Within r2SCAN+D3(BJ), NbSnTe4 (C2/m) is found to have a formation energy per atom of -0.30 eV per atom.

Within DFT-r2SCAN, La8Sc2Sb2SeS3 (C2/m) is found to have a formation energy per atom of -1.30 eV per atom.

Within DFT-PBEsol, CsNaMnCl4Br2 (I-4m2) is found to have a formation energy per atom of -1.34 eV per atom.

SnS (tin monosulfide) (P2_1/m) was studied in rev-vdW-DF2, where its formation energy per atom equals -0.59 eV per atom. Measurements on SnS (Pnma) find a formation enthalpy of -100 kJ/mol (298 K).

In5Al3P4Sb4 (R3m) was studied in DFT (LDA) (remark: doubtful: it includes the strain energy of another functional's geometry), where its formation energy per atom equals -0.18 eV per atom.

Ti3ZrS8 (R-3m) was studied in DFT (LDA) (remark: doubtful: it includes the strain energy of another functional's geometry), where its formation energy per atom equals -1.60 eV per atom.

Within DFT-PBEsol, Zn4NiCuGa2 (P4/mmm) is found to have a formation energy per atom of -0.03 eV per atom.

Within MACE-MPA-0 (machine-learned potential), LiNaSO4 (I-4) is found to have a formation energy per atom of -2.01 eV per atom.